Simulation summary

Hf5Nb3C8 (P4/mmm), +1.5% biaxial strain in the (100) plane by LAK => density of states within about 0.4 eV of the Fermi energy 0.216 states/eV per atom
Mo1 O6 Re1 (P4/nmm), under biaxial strain of -3% in the (001) plane by r²SCAN (remark: doubtful) => density of states within about 0.4 eV of the Fermi energy 0.194 states/eV per atom, elastic strain energy 37.16 meV atom⁻¹
La3 Sn4 (Cmcm), ε_[010] = -2.25%, uniaxial by PBE+D3(BJ) => density of states within about 0.4 eV of the Fermi energy 0.506 states/eV per atom
As1 Ni2 P1 (Amm2) by GGA-PBEsol => density of states within about 0.4 eV of the Fermi energy 0.527 states/eV per atom, relative energy vs. the Amm2 ordering with 39% heteroatomic pairs 11.20 meV atom⁻¹
Ta3WSi2 (C2), +1.2% shear strain between [001] and [010] by LDA => density of states within about 0.4 eV of the Fermi energy 0.638 states/eV per atom
ZrAl5C6 (C2/m) by GGA-PBE => density of states within about 0.4 eV of the Fermi energy 0.527 states/eV per atom
NbW3O8 (Cm) by GGA-PBEsol => density of states within about 0.4 eV of the Fermi energy 0.305 states/eV per atom
Mo2 Re1 S8 W1 (Pmm2) by r²SCAN => density of states within about 0.4 eV of the Fermi energy 0.227 states/eV per atom
Ca3 La1 Si8 (P-4m2) by r²SCAN => density of states within about 0.4 eV of the Fermi energy 0.280 states/eV per atom
Al3 B5 Sb8 (P3m1) by r²SCAN => density of states within about 0.4 eV of the Fermi energy 0.351 states/eV per atom
Nb2TiVO8 (Cm), +0.75% uniaxial strain along [001] by GGA-PBE => density of states within about 0.4 eV of the Fermi energy 0.397 states/eV per atom, electron spin polarization in an energy window around E_F 52.73 %, maximum local spin moment 1.692 μB
Mn3 O8 Ru1 (Pm), ε_[100] = -0.8%, uniaxial by GGA-PBE (remark: not the ground state; doubtful) => density of states within about 0.4 eV of the Fermi energy 0.237 states/eV per atom, electron spin polarization in an energy window around E_F 37.25 %, maximum local spin moment 2.781 μB, elastic strain energy 0.231 meV atom⁻¹, σ (uniaxial, tension positive) -0.569 GPa
Si4 Ti1 Zr1 (C2/m), under biaxial strain of +0.5% in the (010) plane by GGA-PBEsol => density of states within about 0.4 eV of the Fermi energy 0.290 states/eV per atom, elastic strain energy 0.592 meV atom⁻¹, mean in-plane stress σ_∥ (positive = tensile) 1.262 GPa
Ir2AgCuAl12 (P3m1), at 5 GPa by GGA-PBEsol => density of states within about 0.4 eV of the Fermi energy 0.326 states/eV per atom
B4 Co3 Fe5 (Cm) by LDA (remark: doubtful) => density of states within about 0.4 eV of the Fermi energy 1.000 states/eV per atom
Ti2TaMoSe8 (Pmm2), -1.2% biaxial strain in the (010) plane by rev-vdW-DF2 => density of states within about 0.4 eV of the Fermi energy 0.520 states/eV per atom, elastic strain energy 3.581 meV atom⁻¹, mean in-plane stress σ_∥ (positive = tensile) -2.156 GPa
HfRuN (Pm) by r²SCAN => density of states within about 0.4 eV of the Fermi energy 0.525 states/eV per atom
Na2RuO3 (C2/m) by LDA => density of states within about 0.4 eV of the Fermi energy 0.607 states/eV per atom, electron spin polarization in an energy window around E_F 0.07 %, maximum local spin moment 0.723 μB
Co6 Ge5 Si1 Zr1 (P-6m2) by GGA-PBE => density of states within about 0.4 eV of the Fermi energy 0.767 states/eV per atom
Rh1 Ru5 (P-3m1), under biaxial strain of -1.2% in the (0001) plane by r²SCAN+rVV10 => density of states within about 0.4 eV of the Fermi energy 0.846 states/eV per atom, elastic strain energy 8.751 meV atom⁻¹, mean in-plane stress σ_∥ (positive = tensile) -8.760 GPa
Co8 Nb1 Ta2 Ti1 (R3m) by RPBE => density of states within about 0.4 eV of the Fermi energy 1.409 states/eV per atom, electron spin polarization in an energy window around E_F -6.88 %, maximum local spin moment 0.232 μB
Co3 Te4 (Fd-3m), under biaxial strain of +1% in the (001) plane by r²SCAN => density of states within about 0.4 eV of the Fermi energy 0.602 states/eV per atom, electron spin polarization in an energy window around E_F -33.83 %, maximum local spin moment 1.448 μB
orthorhombic dicobalt silicide, ↑↓↑↓ spin stacking of (010) planes by GGA-PBE => density of states within about 0.4 eV of the Fermi energy 1.039 states/eV per atom, maximum local spin moment 0.000 μB, total energy with respect to the ferromagnetically initialised solution 5.01 meV per Co atom
C1 Ge5 Si6 (P3m1), under an applied pressure of 6 GPa by PW91 => density of states within about 0.4 eV of the Fermi energy 0.086 states/eV per atom
Mo1 Nb3 Se8 (Pmm2) by LAK (remark: doubtful) => density of states within about 0.4 eV of the Fermi energy 0.580 states/eV per atom
V4AlC3 MAX phase, under biaxial strain of +4.5% in the (0001) plane by GGA-PBE => density of states within about 0.4 eV of the Fermi energy 0.577 states/eV per atom, elastic strain energy 56.63 meV atom⁻¹, mean in-plane stress σ_∥ (positive = tensile) 18.04 GPa
Mo1 S2 Te6 W3 (Pm), ε_[100] = -3.6%, uniaxial by rev-vdW-DF2 => density of states within about 0.4 eV of the Fermi energy 0.264 states/eV per atom, elastic strain energy 13.83 meV atom⁻¹, σ (uniaxial, tension positive) -5.177 GPa
Cu1 Ge2 O6 Sn3 (P4mm) by rSCAN (remark: doubtful) => density of states within about 0.4 eV of the Fermi energy 0.119 states/eV per atom, electron spin polarization in an energy window around E_F -7.62 %
Si4 Ti1 V1 (P2/c), ε_[100] = -2%, uniaxial by LDA => density of states within about 0.4 eV of the Fermi energy 0.366 states/eV per atom, elastic strain energy 4.273 meV atom⁻¹, σ (uniaxial, tension positive) -5.279 GPa
Pt3 Si8 Ta5 (Pm), under biaxial strain of +0.75% in the (001) plane by GGA-PBEsol => density of states within about 0.4 eV of the Fermi energy 0.398 states/eV per atom, elastic strain energy 1.218 meV atom⁻¹, mean in-plane stress σ_∥ (positive = tensile) 1.811 GPa
TiNb3O8 (Immm), at 8 GPa by GGA-PBEsol => density of states within about 0.4 eV of the Fermi energy 0.508 states/eV per atom
Sb2Sr2CaZn2O8 (I4/mmm) by LDA => density of states within about 0.4 eV of the Fermi energy 0.130 states/eV per atom